DFT results

Within r²SCAN+rVV10, Y4Cu4O4Se3S in #107 (remark: doubtful: it includes the strain energy of another functional's geometry) is found to have a mixing energy relative to YCuOSe and YCuOS in the P4/nmm structure of 1.522 meV per atom.